hydrogenated amorphous silicon carbide (a-SiC:H, 42 at.% H, Si<sub>40</sub>C<sub>44</sub>H<sub>60</sub> cell), reaction Si-C + HBr → Si-Br + H-C of one molecule with one Si-C bond, site: one bond selected for low TS energy, length: 1.9 Å, attacked Si neighbours: 4 C, leaving C neighbours: 4 Si, angles to the bond at C: 84°, 104°, 136° / rev-vdW-DF2 on r2SCAN+rVV10 geometries (remark: the same calculation in r2SCAN+rVV10 missed its lab check on reaction energies; the glass is a bond-switching model) / reaction energy (from the free gas and the empty glass, negative if favourable): 0.32 eV
B- and P-doped silica glass with B:P:Si = 3:2:14 (simulated as Si<sub>28</sub>B<sub>6</sub>P<sub>4</sub>O<sub>75</sub>), reaction B-O + H2S → B-SH + H-O of one molecule with one B-O bond, lowest identified by screening such bonds / r2SCAN+rVV10 (remark: this method missed its lab check on reaction energies; the glass is a bond-switching model) / reaction energy (from the free gas and the empty glass, negative if favourable): -0.11 eV
surface step AlH<sub>2</sub>* + CuCl* → AlH<sub>2</sub>Cl* + Cu* on the Al/Cu-terminated (001) surface of η2-CuAl, indexed with b < c < a / optB88-vdW//rev-vdW-DF2 (remark: this method puts whole depositions too far uphill) / reaction energy (each species adsorbed separately): 0.15 eV
low-cristobalite SiO<sub>2</sub>(101) carrying 4.9 single (Q³) SiOH groups per 100 Å², reaction O-SiHCl2* + O → O-SiCl2* + OH (hydrogen abstraction by a radical; following O-H* + SiHCl3 → O-SiHCl2* + HCl; the grafted Si is bonded to one O of the surface), 1.63 nm² surface cell / rev-vdW-DF2//r2SCAN+rVV10 (remark: not checked against measurements; other bonds change too) / reaction energy (from the separated reactants to the separated products): -0.59 eV
reaction Sc(CH3NCH2)(N(CH3)2)2* → Sc(N(CH3)2)2* + CH3NCH2* on Sc/Si-terminated ScSi(010) (axes c < a < b) / RPBE//rev-vdW-DF2 (remark: this method puts whole depositions too far uphill) / reaction energy (each species adsorbed separately): 1.34 eV
adsorbed H<sub>2</sub> reacting with adsorbed Cl to give adsorbed HCl plus adsorbed H on the Al/Rh-terminated (110) surface of RhAl precovered with 6.9 Cl per nm², 1.01 nm² surface supercell / optB88-vdW//rev-vdW-DF2 (remark: not checked against measurements; an adsorbed state may be short-lived) / reaction energy (each species adsorbed separately): 0.59 eV
the reaction Ru(tmm)* → Ru* + tmm* on Al/Ru-terminated RuAl(110), tmm: trimethylenemethane / optB88-vdW//rev-vdW-DF2 (remark: this method puts whole depositions too far uphill) / reaction energy (each species adsorbed separately): 0.35 eV
the reaction AlH3Cl* + ZrCl3* → ZrHCl3* + AlH2Cl* on Al-terminated D023-ZrAl3(110) / RPBE//rev-vdW-DF2 (remark: this method puts whole depositions too far uphill) / reaction energy (each species adsorbed separately): -0.88 eV
W(110) with 0.9×10¹⁴ F/cm² on its terrace, etch step *WOF2 + *F → WOF3(g) (the W is an adatom, and takes F from the terrace), surface unit cell of 1.13 nm² / RPBE//r2SCAN+rVV10 (remark: not checked against measurements) / reaction energy (to the adsorbed products, before desorption): 0.18 eV / reaction energy (to the adsorbed product in its lowest form found): -0.14 eV
CH<sub>3</sub>CH<sub>2</sub>CH<sub>2</sub>CH<sub>3</sub>* → CH<sub>3</sub>CH<sub>2</sub>CH<sub>2</sub>CH<sub>2</sub>* + H* on Co/Si-terminated CoSi<sub>2</sub>(110) / rev-vdW-DF2 (remark: not checked against measurements) / reaction energy (each species adsorbed separately): 0.04 eV
SiH<sub>4</sub>* + I* → SiH<sub>3</sub>* + HI* on TaSi<sub>2</sub>(10-12) (Si termination, precovered with 6.5 I per nm²), 1.53 nm² surface supercell / rev-vdW-DF2 (remark: not checked against measurements; the surface itself rearranges; an adsorbed state may be short-lived; the layer rearranges into a higher form than its reference, and a lower one may exist; the search may have missed a lower arrangement of the layer) / reaction energy (each species adsorbed separately): 0.69 eV
adsorbate-free rutile SnO<sub>2</sub>(110), etch step *Sn + *OH + HCl(g) → *Sn-Cl + H2O(g) (HCl turning OH into H2O; once the site has reacted with 1 HCl), 1.29 nm² supercell / r2SCAN+rVV10 (remark: not checked against measurements; sensitive to the slab's thickness) / reaction energy (from the separated reactants to the separated products): 1.17 eV / reaction energy (from the separated reactants to the separated products, at the best site found): 0.16 eV / reaction energy (from the separated reactants to the adsorbed products, before desorption): -1.10 eV
amorphous Si<sub>3</sub>N<sub>4</sub> surface terminated with 4.3 NH<sub>2</sub> and 4.3 NH per nm², etch step (*N)2SiF2 + HF(g) → (*N)SiF3 + *NH (HF breaking the Si-N back bond, with a neighbouring group of the surface as the proton's relay; once the site has reacted with 1 HF), site: Si, initial bonds: F 1.59 Å, F 1.60 Å, N 1.72 Å, N 1.73 Å, bond broken: 1.73 Å, cell area: 1.16 nm² / r2SCAN+rVV10 (remark: not checked against measurements; its edge-sharing tetrahedra may be unusually reactive; one patch of a glass that a learned potential made; one site of one small amorphous model; the surface is metastable, as it has a lower form) / reaction energy (from the separated reactants to the product): -1.35 eV
reaction Pt(MeCp)(CH3)3* + O* → Pt(cyclo[C(CH2)CHCHCHCH])(CH3)3* + OH* on Pt(111) / r2SCAN+rVV10//rev-vdW-DF2 (remark: this method puts whole depositions too far uphill; an adsorbate's ring lies on the surface, and has nearly left its metal) / reaction energy (each species adsorbed separately): -1.53 eV
dissociation of adsorbed O<sub>2</sub> into 2 adsorbed O on Rh(211) precovered with 1.7 MeCp per nm², 1.78 nm² surface supercell / r2SCAN+rVV10//rev-vdW-DF2 (remark: not checked against measurements; the layer rearranges into a lower form than its reference; it may split as it lands; the layer has a lower arrangement that the search missed; the slab's lower magnetic state isn't used) / reaction energy (each species adsorbed separately): -2.53 eV
reaction Hf(CH3O)(MeCp)2(CH3)* → Hf(CH3O)(MeCp)(CH3)* + (MeCp)* on Hf/N-terminated HfN(100) / r2SCAN+rVV10//rev-vdW-DF2 (remark: this method puts whole depositions too far uphill) / reaction energy (each species adsorbed separately): -0.96 eV
amorphous SiBCN with 8 at.% H (Si<sub>28</sub>B<sub>24</sub>N<sub>54</sub>C<sub>8</sub>H<sub>10</sub> model), reaction B-C + HBr → B-Br + H-C of one molecule with one B-C bond, attack at B bearing 1 N and 2 C, at one 1.72 Å bond selected for a low-energy TS, leaving C attached to 4 B with its other bonds at 87°, 109° and 119° to this one / r2SCAN+rVV10 (remark: this method missed its lab check on reaction energies; the glass is a bond-switching model; this glass's gap and easiest reactions may be those of defects; the molecule splits at another bond first) / reaction energy (from the free gas and the empty glass, negative if favourable): -0.97 eV
Mo(NH)I* → Mo(HI)N* on the Mo/N-terminated β-Mo<sub>2</sub>N(001) surface / r2SCAN+rVV10//rev-vdW-DF2 (remark: this method puts whole depositions too far uphill; the program warned about an electronic state) / reaction energy (each species adsorbed separately): 2.34 eV
hydroxylated wz-ZnO(0001) with 5.6 bridging OH per nm², reaction OH* + N2H4 → NHNH2* + H2O (surface group's replacement), surface cell area 1.08 nm² / r2SCAN+rVV10 (remark: not checked against measurements; the polar slab has an unscreened field; the product isn't quite the equation's) / reaction energy (from the separated reactants to the separated products): -0.19 eV / reaction energy (from the separated reactants to the adsorbed products, before desorption): -1.38 eV / desorption energy of the gaseous product: 1.19 eV
amorphous InGaZnO<sub>4</sub> with 6.9 OH/nm², reaction O-SnBr3* + H2O → O-SnBr2(OH)* + HBr (co-reactant's ligand exchange; following O-H* + SnBr4 → O-SnBr3* + HBr; the grafted Sn is bonded to three O of the surface), surface cell area 1.16 nm² / RPBE//r2SCAN+rVV10 (remark: not checked against measurements; one patch of a glass that a learned potential made; other bonds change too) / reaction energy (from the separated reactants to the separated products): 0.78 eV / reaction energy (from the separated reactants to the adsorbed products, before desorption): 0.68 eV / desorption energy of the gaseous product: 0.09 eV
the reaction Zr(CH3O)(MeCp)2(CH3)* + H* → Zr(CH3O)(MeCp)2* + CH4* on Si-terminated ZrSi2(021) (axes c < a < b) / rev-vdW-DF2 (remark: this method puts whole depositions too far uphill) / reaction energy (each species adsorbed separately): -0.37 eV
Ge(001)-(2×1):H, reaction Ge2H6(g) + H* → GeH3* + GeH4(g) (exchange with a surface group; the molecule's Ge atom gives one of its own H atoms to the leaving group, and takes the surface's) at a surface Sn atom next to Ge, surface cell area 2.56 nm² / ωB97M-V//r2SCAN+rVV10 (remark: not checked against measurements; the path's product lies well above the lowest) / reaction energy (from the separated reactants to the separated products): 0.87 eV / reaction energy (from the separated reactants to the adsorbed products, before desorption): 0.65 eV / desorption energy of the gaseous product: 0.22 eV
Si<sub>2</sub>H<sub>6</sub>* → 2 SiH<sub>3</sub>* reaction on the silicon-terminated (111) surface of the C54 polymorph of TiSi<sub>2</sub> carrying 1.7 C<sub>6</sub>H<sub>6</sub> nm⁻², 1.82 nm² surface supercell / rev-vdW-DF2 (remark: not checked against measurements; an adsorbed state may be short-lived; it may split as it lands) / reaction energy (each species adsorbed separately): -0.32 eV
Al<sub>2</sub>SiO<sub>5</sub> with an amorphous structure, reaction Si-O + HCl → Si-Cl + H-O of one molecule with one Si-O bond, for one representative 1.61 Å Si–O bond, attacked Si coordinated by 4 O, leaving O by 2 Si, Si–O–Si angle 144° / r2SCAN on r2SCAN+rVV10 geometries (remark: the same calculation in r2SCAN+rVV10 missed its lab check on reaction energies; a learned potential made the glass; other bonds change too; the search is unsure in glasses with a metal; includes a lasting rearrangement of the glass) / reaction energy (from the free gas and the empty glass, negative if favourable): 2.32 eV